Computed values

Formula; Symmetry; Method; Result
Mg₂AgAl₂; C2/m, no. 12; r2SCAN; "nearest-neighbour bond length d(Ag–Al) 2.62 Å; nearest-neighbour bond length d(Mg–Ag) 2.83 Å"
Cs₂PoO₃; P321, no. 150; r²SCAN+rVV10; "nearest-neighbour bond length d(Po–O) 1.97 Å; nearest-neighbour bond length d(Cs–O) 3.01 Å"
Ba₂Cu₄Te₄O₁₁Cl₄; P1̄, no. 2; r2SCAN; "nearest-neighbour bond length d(Te–O) 1.88 Å; nearest-neighbour bond length d(Cu–O) 1.95 Å; nearest-neighbour bond length d(Cu–Cl) 2.20 Å; nearest-neighbour bond length d(Ba–O) 2.86 Å"
CaMn₃O(PO₄)₃; P2₁/m, no. 11; r²SCAN+U; "nearest-neighbour bond length d(P–O) 1.50 Å; nearest-neighbour bond length d(Mn–O) 1.89 Å; nearest-neighbour bond length d(Ca–O) 2.29 Å"
RbMnPuCl₆; P3̄1c, no. 163; r²SCAN+U+rVV10; "nearest-neighbour bond length d(Mn–Cl) 2.55 Å; nearest-neighbour bond length d(Pu–Cl) 2.72 Å; nearest-neighbour bond length d(Rb–Cl) 3.23 Å"
ZnCrPa₂O₈; C2/m, no. 12; r2SCAN; "nearest-neighbour bond length d(Cr–O) 1.83 Å; nearest-neighbour bond length d(Zn–O) 1.87 Å; nearest-neighbour bond length d(Pa–O) 2.11 Å"
K₂PdPo₂; Immm, no. 71; r²SCAN+rVV10; "nearest-neighbour bond length d(Pd–Po) 2.75 Å; nearest-neighbour bond length d(K–Po) 3.56 Å"
Y₄Mo₂Al₃C₃; C2/c, no. 15; r2SCAN; "nearest-neighbour bond length d(Mo–C) 2.09 Å; nearest-neighbour bond length d(Y–C) 2.46 Å; shortest Al–Al bond length 2.57 Å"
Y4TiCo5; P4/mmm; r2SCAN; "shortest Co–Co bond length 2.66 Å; nearest-neighbour bond length d(Ti–Co) 2.68 Å; nearest-neighbour bond length d(Y–Co) 2.87 Å"
YVSi; P4/nmm, no. 129; r2SCAN; "nearest-neighbour bond length d(V–Si) 2.55 Å; nearest-neighbour bond length d(Y–Si) 2.90 Å"
Cs₂NaAcI₆; Fm3̄m, no. 225; r²SCAN+rVV10; "nearest-neighbour bond length d(Na–I) 3.06 Å; nearest-neighbour bond length d(Ac–I) 3.21 Å; nearest-neighbour bond length d(Cs–I) 4.43 Å"
LiAg₂AsBr₆; R3, no. 146; r²SCAN+rVV10; "nearest-neighbour bond length d(As–Br) 2.63 Å; nearest-neighbour bond length d(Li–Br) 2.65 Å; nearest-neighbour bond length d(Ag–Br) 2.80 Å"
C₁₂H₁₄O₄S; P2₁, no. 4; r²SCAN+rVV10; "nearest-neighbour bond length d(H–O) 0.98 Å; nearest-neighbour bond length d(C–H) 1.08 Å; nearest-neighbour bond length d(C–O) 1.21 Å; shortest C–C bond length 1.39 Å; nearest-neighbour bond length d(O–S) 1.50 Å"
Sn2ICl3; C2/m; r²SCAN+rVV10; "nearest-neighbour bond length d(Sn–Cl) 2.58 Å; nearest-neighbour bond length d(Sn–I) 3.06 Å"
ZrRhSi; P6̄2m, no. 189; r2SCAN; "nearest-neighbour bond length d(Rh–Si) 2.49 Å; nearest-neighbour bond length d(Zr–Si) 2.76 Å"
C₈H₇CuF₃N₄O₄S; Cc, no. 9; r²SCAN+rVV10; nearest-neighbour bond length d(Cu–O) 1.90 Å
Mg2AgIn; P4/mmm; r2SCAN; "nearest-neighbour bond length d(Mg–Ag) 3.00 Å; nearest-neighbour bond length d(Mg–In) 3.00 Å"
La₂MnRhSi₄; Amm2, no. 38; r2SCAN; "shortest Si–Si bond length 2.41 Å; nearest-neighbour bond length d(Mn–Si) 2.45 Å; nearest-neighbour bond length d(Rh–Si) 2.45 Å; nearest-neighbour bond length d(La–Si) 3.18 Å"
SrRhSb; P2₁/c, no. 14; r²SCAN+rVV10; "nearest-neighbour bond length d(Rh–Sb) 2.53 Å; nearest-neighbour bond length d(Sr–Rh) 3.03 Å"
Rb₃Ce₃ZrSe₈; R3̄m, no. 166; r²SCAN+rVV10; "nearest-neighbour bond length d(Zr–Se) 2.74 Å; nearest-neighbour bond length d(Ce–Se) 2.96 Å; nearest-neighbour bond length d(Rb–Se) 3.42 Å"
Ni₃Si; I4/mmm, no. 139; r2SCAN; "shortest Ni–Ni bond length 2.43 Å; nearest-neighbour bond length d(Ni–Si) 2.43 Å"
Tl₂CuPSe₄; I4̄, no. 82; r²SCAN+rVV10; "nearest-neighbour bond length d(P–Se) 2.25 Å; nearest-neighbour bond length d(Cu–Se) 2.39 Å; nearest-neighbour bond length d(Tl–Se) 3.20 Å"
YNi4B; P6/mmm; r2SCAN; "nearest-neighbour bond length d(Ni–B) 2.02 Å; shortest Ni–Ni bond length 2.46 Å; nearest-neighbour bond length d(Y–B) 2.86 Å; nearest-neighbour bond length d(Y–Ni) 2.86 Å"
Na₄P₃; Cmcm, no. 63; r2SCAN; "shortest P–P bond length 2.17 Å; nearest-neighbour bond length d(Na–P) 2.91 Å"